GePt2 (P6_3/mmc, no. 194), under 1.5 GPa pressure
functional: DFT-PBE
density of states within about 0.2 eV of the Fermi level: 0.533 states/eV per atom